Simulation summary

crystal & symmetry & theory & result \\
\hline
AlMg14Sb & Amm2 & r²SCAN & average net Bader charge per Al atom -2.70 e; average net Bader charge per Sb atom -2.41 e \\
CuFr2F8 & I4/mmm & r²SCAN & heat of formation -1.80 eV atom⁻¹ \\